Calculated properties

HfZr2CN2 (P3m1), +2.4% uniaxial strain along [0001] by rSCAN → DOS within ~0.2 eV of EF 0.268 states/eV per atom
HfWCN (R3m) by DFT (r2SCAN) → DOS within ~0.2 eV of EF 0.301 states/eV per atom, mean carrier speed at the Fermi energy 6.483 10⁵ m/s
Sn3SSe4Te (P3m1) by PBE+D3(BJ) → DOS within ~0.2 eV of EF 0.186 states/eV per atom
ordered Mg0.25Zn0.75S (Pm-3m) by DFT-PBEsol (remark: doubtful) → DOS within ~0.2 eV of EF 0.089 states/eV per atom
Co-Pd compound Co5Pd2 (C2/m), +3% biaxial strain in the (100) plane, other dimensions held by DFT-PBEsol → DOS within ~0.2 eV of EF 1.124 states/eV per atom, spin polarization near the Fermi level -73.40 %, largest on-site spin moment 1.843 μ_B, half-trace of the in-plane stress tensor (compression negative) 12.53 GPa
ZrSnTe4 (zirconium tin telluride), sheet by PW91 → DOS within ~0.2 eV of EF 0.323 states/eV per atom
Co2LaTaN4 (cobalt lanthanum tantalum nitride) (I-4m2), at 6 GPa by WC → DOS within ~0.2 eV of EF 1.029 states/eV per atom, spin polarization near the Fermi level -61.74 %, largest on-site spin moment 2.104 μ_B
ZrWGe2Si2 (C2) by DFT-PBE → DOS within ~0.2 eV of EF 0.291 states/eV per atom
WReP4 (Cm) by DFT (r2SCAN) → DOS within ~0.2 eV of EF 0.321 states/eV per atom
Hf2Ti3CN4 (R3m), +1.5% shear strain between [0001] and [1-100] by DFT-PBE → DOS within ~0.2 eV of EF 0.354 states/eV per atom, energy difference ΔE with respect to the unstrained lattice 1.429 meV per atom, tangential stress 2.885 GPa
YNbSe4 (yttrium niobium selenide) (P-6m2), on the lattice of BiNbSe4 by PBE+D3(BJ) → DOS within ~0.2 eV of EF 1.141 states/eV per atom
BaCaNb2O6 (P4/mmm) by DFT (LDA) (remark: doubtful) → DOS within ~0.2 eV of EF 0.244 states/eV per atom
Co2Ru2SiGe (P-6m2), at 4 GPa by DFT-PBE → DOS within ~0.2 eV of EF 1.366 states/eV per atom, spin polarization near the Fermi level -8.88 %, largest on-site spin moment 0.115 μ_B
ordered W0.5Mo0.5N (Imm2), +2% uniaxial strain along [100], other dimensions held by DFT-PBE → DOS within ~0.2 eV of EF 0.552 states/eV per atom, mean carrier speed at the Fermi energy 5.562 10⁵ m/s, energy difference ΔE with respect to the unstrained lattice 7.482 meV per atom, tension-positive uniaxial stress 11.59 GPa
TiTaSiGe (Pmmm), +1% biaxial strain in the (001) plane by rev-vdW-DF2 → DOS within ~0.2 eV of EF 0.476 states/eV per atom, energy difference ΔE with respect to the unstrained lattice 1.897 meV per atom, half-trace of the in-plane stress tensor (compression negative) 1.804 GPa
PdNi3GeSi3 (Pm) by MS2 → DOS within ~0.2 eV of EF 0.262 states/eV per atom